the reaction CH2CH* → C2H2* + H* on Co/Si-terminated CoSi2(110) was studied in rev-vdW-DF2 (remark: this method missed its lab check), where its transition-state energy relative to the adsorbed reactant equals 0.73 eV.